Computed values

DD-r2SCAN predicts that interstitial Rh in 4H-SiC (P63mc) (net spin 1 μB at charge 0 and 0 μB at charge -1) (remark: such values missed their lab check) has an E(q = 0, R_eq of q = -1) − E(q = 0, R_eq of q = 0) of 0.77 eV, a Huang–Rhys factor for lattice relaxation after the charge-state change -1 → 0, evaluated in charge state 0 of 27, an effective phonon energy ħΩ in charge state 0, along the 0/-1 configuration coordinate of 26 meV, an E(q = -1, R_eq of q = 0) − E(q = -1, R_eq of q = -1) of 0.63 eV, a Huang–Rhys factor for lattice relaxation after the charge-state change 0 → -1, evaluated in charge state -1 of 18 and an effective phonon energy ħΩ in charge state -1, along the 0/-1 configuration coordinate of 31 meV.
HISS predicts that a substitutional rhenium impurity at the gallium site in ZnGaInO4 (P2/m, #10) (ordered cations, spin moment of 0 μB in the +4 charge state and 1 μB in the +3 charge state) (remark: an unsure charge correction; such values missed their lab check) has an E(q = +4, R_eq of q = +3) − E(q = +4, R_eq of q = +4) of 1.06 eV, a Huang–Rhys factor for lattice relaxation after the charge-state change +3 → +4, evaluated in charge state +4 of 45, an effective phonon energy ħΩ in charge state +4, along the +4/+3 configuration coordinate of 19 meV, an E(q = +3, R_eq of q = +4) − E(q = +3, R_eq of q = +3) of 1.17 eV, a Huang–Rhys factor for lattice relaxation after the charge-state change +4 → +3, evaluated in charge state +3 of 44 and an effective phonon energy ħΩ in charge state +3, along the +4/+3 configuration coordinate of 23 meV.
DFT-HSE06 predicts that hydrogen in an interstitial position next to a substitutional aluminum impurity at the hafnium site in monoclinic HfO2 (total magnetic moment 1 μB for q = -1 and 0 μB for q = -2, metastable configuration at q = -1) (remark: one charge is never the lowest (negative U); it has rearranged away from the named sites; such values missed their lab check) has an E(q = -1, R_eq of q = -2) − E(q = -1, R_eq of q = -1) of 1.62 eV and an E(q = -2, R_eq of q = -1) − E(q = -2, R_eq of q = -2) of 1.97 eV.
HISS gives a vacancy on the gallium sublattice in α-GaN (spin state with total moment 1 μB for defect charge -2 and 0 μB for defect charge -3) (remark: such values missed their lab check) an E(q = -2, R_eq of q = -3) − E(q = -2, R_eq of q = -2) of 0.70 eV, a Huang–Rhys factor for lattice relaxation after the charge-state change -3 → -2, evaluated in charge state -2 of 16, an effective phonon energy ħΩ in charge state -2, along the -2/-3 configuration coordinate of 40 meV, an E(q = -3, R_eq of q = -2) − E(q = -3, R_eq of q = -3) of 0.74 eV, a Huang–Rhys factor for lattice relaxation after the charge-state change -2 → -3, evaluated in charge state -3 of 15 and an effective phonon energy ħΩ in charge state -3, along the -2/-3 configuration coordinate of 43 meV.
DD-r2SCAN predicts that a vacancy on the zirconium sublattice in monoclinic ZrO2 (P2_1/c, #14) (spin state with total moment 1 μB for defect charge -3 and 0 μB for defect charge -4) (remark: one charge is never the lowest (negative U); such values missed their lab check) has an E(q = -3, R_eq of q = -4) − E(q = -3, R_eq of q = -3) of 1.43 eV, a Huang–Rhys factor for lattice relaxation after the charge-state change -4 → -3, evaluated in charge state -3 of 35, an effective phonon energy ħΩ in charge state -3, along the -3/-4 configuration coordinate of 37 meV, an E(q = -4, R_eq of q = -3) − E(q = -4, R_eq of q = -4) of 1.71 eV, a Huang–Rhys factor for lattice relaxation after the charge-state change -3 → -4, evaluated in charge state -4 of 40 and an effective phonon energy ħΩ in charge state -4, along the -3/-4 configuration coordinate of 39 meV.
DFT-r2SCAN gives interstitial H next to interstitial O in alpha-quartz SiO2 (P3221) (net spin 1 μB at charge 0 and 0 μB at charge -1, in a metastable form at charge 0) (remark: such values missed their lab check) an E(q = 0, R_eq of q = -1) − E(q = 0, R_eq of q = 0) of 1.21 eV and an E(q = -1, R_eq of q = 0) − E(q = -1, R_eq of q = -1) of 2.16 eV.
HISS predicts that interstitial Ag in β-Si3N4 (P63/m) (net spin 0 μB at charge -1 and 1 μB at charge -2) (remark: one charge is never the lowest (negative U); such values missed their lab check) has an E(q = -1, R_eq of q = -2) − E(q = -1, R_eq of q = -1) of 1.62 eV.
HISS predicts that an indium substitutional in diamond cubic Si (Fd-3m, #227) (spin state with total moment 1 μB for defect charge 0 and 0 μB for defect charge -1) (remark: from an extrapolated curve; such values missed their lab check) has an E(q = 0, R_eq of q = -1) − E(q = 0, R_eq of q = 0) of 0.14 eV and a Huang–Rhys factor for lattice relaxation after the charge-state change -1 → 0, evaluated in charge state 0 of 5.7.
DFT-r2SCAN gives a substitutional palladium impurity at the silicon site in zinc-blende Si0.5Ge0.5 (alloy with ordered site occupancy, spin-only moment 1 μ_B at charge state +1, 0 μ_B at charge state 0) (remark: the same atoms are lower as another defect; the spin is unsure; such values missed their lab check) an E(q = +1, R_eq of q = 0) − E(q = +1, R_eq of q = +1) of 0.10 eV, a Huang–Rhys factor for lattice relaxation after the charge-state change 0 → +1, evaluated in charge state +1 of 12, an effective phonon energy ħΩ in charge state +1, along the +1/0 configuration coordinate of 8 meV, an E(q = 0, R_eq of q = +1) − E(q = 0, R_eq of q = 0) of 0.10 eV, a Huang–Rhys factor for lattice relaxation after the charge-state change +1 → 0, evaluated in charge state 0 of 8.7 and an effective phonon energy ħΩ in charge state 0, along the +1/0 configuration coordinate of 12 meV.
DFT-r2SCAN gives carbon in an interstitial position in alpha-Al2O3 (R-3c, #167) (spin state with total moment 1 μB for defect charge +3 and 0 μB for defect charge +2) (remark: the same atoms are lower as another defect; such values missed their lab check) an E(q = +3, R_eq of q = +2) − E(q = +3, R_eq of q = +3) of 2.17 eV, a Huang–Rhys factor for lattice relaxation after the charge-state change +2 → +3, evaluated in charge state +3 of 46, an effective phonon energy ħΩ in charge state +3, along the +3/+2 configuration coordinate of 42 meV, an E(q = +2, R_eq of q = +3) − E(q = +2, R_eq of q = +2) of 2.68 eV, a Huang–Rhys factor for lattice relaxation after the charge-state change +3 → +2, evaluated in charge state +2 of 45 and an effective phonon energy ħΩ in charge state +2, along the +3/+2 configuration coordinate of 55 meV.
HISS predicts that a substitutional iron impurity at the gallium site in monoclinic Ga2O3 (6-fold O-coordinated Ga site, mean distance 2.00 Å, total magnetic moment 4 μB for q = +1 and 5 μB for q = 0) (remark: the spin is unsure; such values missed their lab check) has an E(q = +1, R_eq of q = 0) − E(q = +1, R_eq of q = +1) of 1.02 eV, a Huang–Rhys factor for lattice relaxation after the charge-state change 0 → +1, evaluated in charge state +1 of 23, an effective phonon energy ħΩ in charge state +1, along the +1/0 configuration coordinate of 38 meV, an E(q = 0, R_eq of q = +1) − E(q = 0, R_eq of q = 0) of 1.31 eV, a Huang–Rhys factor for lattice relaxation after the charge-state change +1 → 0, evaluated in charge state 0 of 29 and an effective phonon energy ħΩ in charge state 0, along the +1/0 configuration coordinate of 40 meV.
DFT-r2SCAN gives a substitutional ruthenium impurity at the aluminum site in wurtzite AlN (P6_3mc, #186) (spin state with total moment 2 μB for defect charge -1 and 3 μB for defect charge -2) (remark: the spin is unsure; a lower electronic state was found; such values missed their lab check) an E(q = -1, R_eq of q = -2) − E(q = -1, R_eq of q = -1) of 0.97 eV, a Huang–Rhys factor for lattice relaxation after the charge-state change -2 → -1, evaluated in charge state -1 of 48, an effective phonon energy ħΩ in charge state -1, along the -1/-2 configuration coordinate of 17 meV, an E(q = -2, R_eq of q = -1) − E(q = -2, R_eq of q = -2) of 1.03 eV, a Huang–Rhys factor for lattice relaxation after the charge-state change -1 → -2, evaluated in charge state -2 of 47 and an effective phonon energy ħΩ in charge state -2, along the -1/-2 configuration coordinate of 18 meV.